Simulation summary

Q: What does rev-vdW-DF2//r2SCAN+rVV10 give for the reaction Hf(NMe2)4 → Hf(NMe2)3* + NMe2* (Hf(NMe2)4 = tetrakis(dimethylamido)hafnium) at a full inhibitor layer of benzoic acid (bound by PhCOOH → C7H5O2* + ½ H2; 2.0 per nm²) on W(110) (clean surface) (1.48 nm² of surface per supercell) (remark: not checked against measurements; the inhibitors move aside, over an unknown barrier)?
A: The transition-state energy (relative to the separated reactants) is 1.58 eV, the activation barrier (from the adsorbed state) is 2.34 eV, the shift of the transition-state energy by the inhibitor (inhibited less uninhibited surface, each at its best site) is 4.58 eV and the reaction energy (from the separated reactants to the adsorbed products) is -0.23 eV.

Q: What does r2SCAN+rVV10 give for the reaction AlMe2(OiPr) → C5H12AlO* + H* (by C-H scission; AlMe2(OiPr) = isopropoxodimethylaluminium) on model Ru native oxide: disordered RuO2 overlayer on Ru(0001), 3.8 OH per nm² (1.57 nm² of surface per supercell) (remark: this method missed its lab check on barriers; a structure isn't fully relaxed; one patch of a glass that a learned potential made; other bonds change too; the reference surface relaxed to a lower form)?
A: The transition-state energy (relative to the separated reactants) is -1.07 eV.

Task: estimate the optB88-vdW//r2SCAN+rVV10 result for the reaction N-[C6H12BO2]* + Hf(NMe2)4 → N-Hf(NMe2)3* + [C6H12BO2]NMe2 (Hf(NMe2)4 = tetrakis(dimethylamido)hafnium) at a full inhibitor layer of pinacolborane (bound by HBpin + H* → BC6H12O2* + H2; 1.7 per nm²), less one molecule per cell, on a-Si3N4 with 4.3 NH2/nm² and 4.3 NH/nm² (1.16 nm² of surface per supercell) (remark: not checked against measurements; its edge-sharing tetrahedra may be unusually reactive; one patch of a glass that a learned potential made; the slab has a lower form).
Answer: transition-state energy (relative to the separated reactants) 0.91 eV, reaction energy (from the separated reactants to the adsorbed products) 0.15 eV and reaction energy (from the separated reactants to the separated products) -0.59 eV

Q: What does rev-vdW-DF2//r2SCAN+rVV10 give for the reaction O-H* + Hf(NMe2)4 → O-Hf(NMe2)3* + HNMe2 (Hf(NMe2)4 = tetrakis(dimethylamido)hafnium) at a full inhibitor layer of bis(dimethylamino)dimethylsilane (bound by SiMe2(NMe2)2 + H* → SiC4H12N* + C2H7N; 1.8 per nm²) on a-Al2O3 with a surface OH coverage of 7.2 per nm² (1.11 nm² of surface per supercell) (remark: not checked against measurements; one patch of a glass that a learned potential made; the slab has a lower form; the top may be a constrained point on the way into the layer)?
A: The transition-state energy (relative to the separated reactants) is -0.08 eV.

Q: What does HSE06-D3(BJ)//r2SCAN+rVV10 give for the reaction Ru(tmm)(CO)3 → C7H5O3Ru* + H* (by C-H scission, and then H2O leaves to the gas; Ru(tmm)(CO)3 = tricarbonyl(trimethylenemethane)ruthenium) at a full inhibitor layer of (dimethylamino)trimethylsilane (bound by SiMe3(NMe2) + H* → SiC3H9* + C2H7N; 2.8 per nm²) on w-CoO(0001) with a bridging OH density of 5.7 × 10¹⁴ cm⁻² (Co native oxide model) (1.40 nm² of surface per supercell) (remark: not checked against measurements; an unconfirmed saddle)?
A: The transition-state energy (relative to the separated reactants) is 2.64 eV, the activation barrier (from the adsorbed state) is 3.06 eV and the shift of the transition-state energy by the inhibitor (inhibited less uninhibited surface, each at its best site) is 2.38 eV.

Q: What does optB88-vdW//r2SCAN+rVV10 give for the reaction HfCl4 → HfCl3* + Cl* at a full inhibitor layer of butyltrihydroxysilane (bound by Si(nBu)(OH)3 + OH* → SiC4H11O3* + H2O; 4.2 per nm²), less one molecule per cell, on amorphous HfO2 with 6.7 OH per nm² (1.19 nm² cell) (remark: not checked against measurements; one patch of a glass that a learned potential made; the inhibitors move aside, over an unknown barrier; the reference layer relaxed to a lower form; the top may be a constrained point on the way into the layer)?
A: The transition-state energy (relative to the separated reactants) is -0.76 eV and the shift of the transition-state energy by the inhibitor (inhibited less uninhibited surface, each at its best site) is 1.24 eV.

Task: estimate the optB88-vdW//r2SCAN+rVV10 result for the reaction [C4H9O3P]H* + MoCl5 → [C4H9O3P]MoCl4* + HCl at a full inhibitor layer of butylphosphonic acid (bound by BuPO3H2 → PC4H10O3* + ½ H2; 5.4 per nm²), less one molecule per cell, on bare Co(0001) (1.47 nm² cell) (remark: not checked against measurements; the top may be a constrained point on the way into the layer).
Answer: transition-state energy (relative to the separated reactants) -0.01 eV

Task: estimate the rev-vdW-DF2//r2SCAN+rVV10 result for the reaction Si2Cl6 → Si2Cl5* + Cl* at a full inhibitor layer of aniline (bound by aniline → C6H6N* + ½ H2; 5.4 per nm²) on bare Cu(111) (1.48 nm² cell) (remark: not checked against measurements; a surface atom is drawn up, over an unknown barrier; from a constrained structure, not a true saddle; its electronic state is in doubt).
Answer: transition-state energy (relative to the separated reactants) 3.60 eV, activation barrier (from the adsorbed state) 3.93 eV and shift of the transition-state energy by the inhibitor (inhibited less uninhibited surface, each at its best site) 3.34 eV